Calculated properties

With LAK on r2SCAN geometries, we obtain for P-doped 3C-SiC (F-43m, 7.6×10²⁰ cm⁻³, 1.56% of C sites substituted) (periodic neutral impurities, r2SCAN lattice of the undoped host, spin-orbit coupling neglected) (remark: the same calculation in HSE06 missed its lab check) a computed bandgap shift of the undoped host with the same number of added electrons and a uniform compensating background of -0.025 eV, an optical effective mass m*_opt of the dopant-free host with as many extra electrons and a uniform neutralizing background of 0.350 m_e and an unscreened ħω_p (undoped host, same electron count, jellium background) of 1.72 eV.

Calculations on Si(CH3)2(OH)_ads on ruthenium (0001) with rev-vdW-DF2 (remark: this method missed its lab check) yield a formation energy (gas-phase reference states: CH4, SiH4, H2O, H2) of -1.89 eV.

With HSE06-D3//r2SCAN+rVV10, we obtain for HBr adsorbed on germanium (100)-(2×1) with one OH and one H on every dimer, the OH groups lined up on the same side of the row (coverage 0.78 per nm², reacted: split into Br (unbound) and H (on O), 1 Br-H bond opened) (remark: not checked against measurements; other products may be lower) an adsorption energy of the reacted state relative to the gas-phase molecule (negative if exothermic) of -1.00 eV.

Calculations on the gas-phase ligand exchange MoI4 + AlH(CH3)2 → MoHI3 + Al(CH3)2I with CCSD(T)//ωB97X-D3(BJ) (remark: not checked against measurements) yield a reaction enthalpy ΔH_r (298 K) of -29.1 kJ/mol.

With LAK on r2SCAN geometries, we obtain for an O atom (bonded to 1 In and 2 Zn at 1.89 to 2.07 Å) in amorphous InGaZnO4 of low density (5.24 g/cm³) (defect-free, quenched sample 4) (remark: such values missed their lab check; a learned potential made the glass) a ¹⁷O quadrupole coupling constant (C_Q) of 5.68 MHz.

With rev-vdW-DF2, we obtain for the bond scission of adsorbed CH2CCH that gives CH2* and CHC* on the Si-terminated (111) surface of NiSi2 (remark: this method missed its lab check) a forward barrier E_a,fwd, referenced to the adsorbed reactant of 2.19 eV.

Calculations on magnesium on the silicon site neighboring sulfur on the oxygen site (Mg_Si–S_O) in low quartz (O2Si) (in the q = -2 charge state) with DFT (r2SCAN) yield a QTAIM charge of a single Si atom 3.4 Å away from the defect centre of 3.20 e, a QTAIM charge of a single O atom 3.6 Å away from the defect centre of -1.63 e, a mean Bader charge per atom for 2 Si atoms lying 3.7 Å from the defect center of 3.21 e, a mean Bader charge per atom for 2 O atoms lying 3.8 Å from the defect center of -1.62 e, a QTAIM charge of a single O atom 3.9 Å away from the defect centre of -1.63 e and a QTAIM charge of a single O atom 4.0 Å away from the defect centre of -1.63 e.

Calculations on an In atom (bonded to 5 O at 2.07 to 2.22 Å) in amorphous In-Ga-Zn-O (In:Ga:Zn = 1:1:4) (pristine structure from quench run 2) with HSE06 on r2SCAN geometries (remark: such values missed their lab check, which had only other elements; a learned potential made the glass) yield a ¹¹⁵In quadrupolar coupling constant C_Q of 208 MHz.

With transition-state theory on rev-vdW-DF2//r2SCAN+rVV10, we obtain for the reaction Ru(EtCp)(NC4H4) → C11H12NRu* + H* (by C-H scission; Ru(EtCp)(NC4H4) = (ethylcyclopentadienyl)(pyrrolyl)ruthenium) on clean W(110) surface (1.13 nm² slab cell, gas phase at 10 Pa) (remark: this method missed its lab check on sticking probabilities; crowded by its periodic images; the adsorbed molecule has a nearly broken bond; with estimated vibrations) an Arrhenius activation energy at 250 °C, relative to the adsorbed state of 1.22 eV and a log10 of the surface reaction rate constant relative to the adsorbed state, k in s⁻¹, T = 250 °C of 1.2.

With scalar-relativistic LDA, we obtain for an isolated pair of neutral Mn and Pd atoms (lowest electronic state found, relative to the separate atoms) (remark: not checked against measurements) a two-body interaction energy at 0.25 Å separation of 11626.1 eV, a two-body interaction energy at 0.3 Å separation of 7470.1 eV, a two-body interaction energy at 0.35 Å separation of 5014.0 eV, a two-body interaction energy at 0.4 Å separation of 3488.7 eV, a two-body interaction energy at 0.45 Å separation of 2496.6 eV and a two-body interaction energy at 0.5 Å separation of 1836.5 eV.

With r2SCAN on r2SCAN+rVV10 geometries, we obtain for one Xe atom in a-BN with sp² hybridization (remark: not checked against measurements; the glass is a bond-switching model) an E(host + gas) − E(host) − E(free gas) at the most stable site (median of 5 cells) of 0.34 eV.

Calculations on arsenic on the oxygen site (As_O) in monoclinic O2Zr (P21/c, monoclinic) (charge 0, spin 1/2, on the O site with 3 Zr at a mean 2.09 Å, about C1 symmetry, nucleus: O with 4 Zr at 2.14 to 2.36 Å, 3.02 Å from the atom with the most spin) with r2SCAN on HSE06 geometries (remark: this charge is never the stable one; in a test radical the isotropic part was over 25% off the all-electron value) yield an isotropic hyperfine parameter a for ¹⁷O of -16.0 MHz and a uniaxial hyperfine constant b of the oxygen-17 nucleus (A∥ = a + 2b) of -3.40 MHz.